Calculated properties

Formula	Space group	System	Functional	Remark	Result
Ir	Fm-3m, #225	interstitial H (H_i) diffusion	PBEsol on rescaled r2SCAN geometries	the same calculation in r2SCAN missed its lab check on activation energies	migration barrier for diffusion in three dimensions (without zero-point energy) 0.45 eV; migration barrier for diffusion in three dimensions (with zero-point energy from r2SCAN) 0.57 eV
the reaction CO2* → CO* + O* on Si-terminated CoSi2(111) precovered with 3.6 CO per nm²	-	1.12 nm² cell	rev-vdW-DF2	-	O-C distance in the transition state (breaking bond) 1.84 Å; magnitude of the transition state's imaginary frequency (rigid slab) 27 cm-1; net Bader charge on the adsorbate in the transition state -1.49 e; zero-point correction to the forward barrier -0.06 eV
a-Si3N4 with an areal density of 4.3 per nm² for NH2 and 4.3 per nm² for NH	-	reaction N-H* + Hf(OtBu)4 → N-Hf(OtBu)3* + tBuOH (Hf(OtBu)4 = tetrakis(tert-butoxo)hafnium) at a full inhibitor layer of acetic acid (bound by AcOH + NH2* → C2H3O2* + NH3; 4.3 per nm²), less one molecule per cell,, 10 Pa gas pressure, 1.16 nm² cell	transition-state theory on rev-vdW-DF2//r2SCAN+rVV10	not checked against measurements; crowded by its periodic images; its edge-sharing tetrahedra may be unusually reactive; one patch of a glass that a learned potential made; the slab has a lower form; with estimated vibrations	log10 of the net rate per site in s⁻¹, ignoring competing reactions (150 °C) -23.9; log10 of the net rate per site in s⁻¹, ignoring competing reactions (250 °C) -20.8; log10 of the net rate per site in s⁻¹, ignoring competing reactions (350 °C) -18.7
BCl* + * → B* + Cl* on Mo(321), with * a surface site	-	-	RPBE//rev-vdW-DF2	not checked against measurements	reaction energy (each species adsorbed separately) -0.81 eV
a-InGaZnO4 at a low density of 4.75 g/cm³	-	Ga atom (bonded to 5 O at 1.85 to 2.02 Å), sample 6, generated by quenching, no defect introduced	HSE06 on r2SCAN geometries	such values missed their lab check; a learned potential made the glass	quadrupole coupling C_Q of ⁷¹Ga -10.8 MHz
amorphous Al2O3 with 7.2×10¹⁴ OH/cm²	-	reaction MoOF4 → MoOF3* + F* at a full inhibitor layer of bis(dimethylamino)dimethylsilane (bound by SiMe2(NMe2)2 + H* → SiC4H12N* + C2H7N; 1.8 per nm²), 10 Pa gas pressure, 1.11 nm² cell	transition-state theory on HSE06-D3(BJ)//r2SCAN+rVV10	not checked against measurements; from a constrained structure, not a true saddle; one patch of a glass that a learned potential made; the product can fall back, so it assumes a further step that takes 1 s; the slab has a lower form; the top may be a constrained point on the way into the layer; with estimated vibrations	log10 of the net rate per site in s⁻¹, ignoring competing reactions (250 °C) -0.3; log10 of the net rate per site in s⁻¹, ignoring competing reactions (400 °C) -3.3; log10 of the net rate per site in s⁻¹, ignoring competing reactions (550 °C) -5.3
HF* formation via H* + IrF* → HF* + Ir* on silicon-terminated IrSi(011) (axis convention b < a < c)	-	-	RPBE//rev-vdW-DF2	this method puts whole depositions too far uphill	reaction energy (each species adsorbed separately) 0.54 eV
fluorite CaF2	-	vanadium-on-Ca substitution	HSE06	this method missed its lab check on levels	emission width at 300 K (hole capture at charge 0) 0.87 eV
the gas-phase ion-pair formation e⁻ + GeH2MeCl → GeHMeCl⁺ + H⁻ + e⁻	-	-	ωB97M-V//ωB97X-D3(BJ)	not checked against measurements	thermochemical threshold energy at 0 K 10.10 eV
α-quartz SiO2	P3221	Y on Si's site, net spin 2 μB at charge +1 and 1 μB at charge 0	HSE06	it has rearranged away from the named sites; the same atoms are lower as another defect; such values missed their lab check	relaxation energy (charge +1, from the geometry of charge 0) 1.20 eV; Huang Rhys factor (charge +1, from the geometry of charge 0) 52; effective phonon energy (charge +1, along the +1/0 configuration coordinate) 18 meV; relaxation energy (charge 0, from the geometry of charge +1) 1.80 eV; Huang Rhys factor (charge 0, from the geometry of charge +1) 73; effective phonon energy (charge 0, along the +1/0 configuration coordinate) 21 meV
alpha-PdBi2	C2/m	r2SCAN structure, axes b < c < a	r2SCAN + Boltzmann transport with a constant mean free path	this method missed its lab check	ordinary weak-field Hall coefficient at 295 K (negative if electron-like) (averaged over directions) 2.22 ×10⁻¹⁰ m³/C
B2Ti	P6/mmm, #191	interstitial Ag (Ag_i) diffusion	RPBE on r2SCAN geometries	not checked against measurements	migration barrier (within the (001) plane) 1.93 eV; migration barrier (in all three dimensions) 2.55 eV; energy of the true interstitial above the lowest form, where it takes a host atom's site 1.47 eV; migration barrier as a true interstitial, never resting on a host atom's site 0.46 eV
monoclinic HfO2	-	Si-on-Hf substitution neighboring the O self-interstitial, charge +1, spin 1/2, about C1 symmetry, nucleus: Si with 6 O at 1.72 to 1.88 Å, part of the defect, 1.83 Å from the atom with the most spin	r2SCAN on HSE06 geometries	-	net spin on the atom (in its Voronoi cell) -0.008 electrons
gaseous Zn(tBu)2	-	name: bis(tert-butyl)zinc	binary-encounter-Bethe (BEB) theory on Hartree-Fock orbitals with an ωB97M-V threshold	not checked against measurements	electron-impact ionization rate coefficient (Maxwellian electrons, kT = 2 eV) 7.4e-16 m³/s; electron-impact ionization rate coefficient (Maxwellian electrons, kT = 3 eV) 5.1e-15 m³/s; electron-impact ionization rate coefficient (Maxwellian electrons, kT = 5 eV) 3.2e-14 m³/s; electron-impact ionization rate coefficient (Maxwellian electrons, kT = 10 eV) 1.6e-13 m³/s
IrLuSn	P-62m, #189	after r2SCAN structural relaxation	r2SCAN+SOC + Boltzmann transport with a constant mean free path	the same calculation in r2SCAN missed its lab check; so anisotropic that a polycrystal's value can lie far from the mean	apparent carrier density from the size of the mean Hall coefficient at 295 K 1.70 ×10²² cm⁻³; Hall mobility at 295 K per nm of mean free path 1.89 cm²/(V s)
W single atom + V_S(top) + V_S(bottom), nearest pair, in free-standing 1T-PtS2 monolayer	-	-	RPBE on r2SCAN+rVV10 geometries	the same calculation in r2SCAN+rVV10 missed its lab check; the empty opening is metastable; a lower state that displaces an atom of the sheet isn't counted	binding energy (at its deepest site, against the free atom, positive if bound) 5.87 eV